First-principles data

orthorhombic InGaTeSe (space group No. 46), +2% [100] uniaxial strain
functional: PBE
computed energy gap: 0.00 eV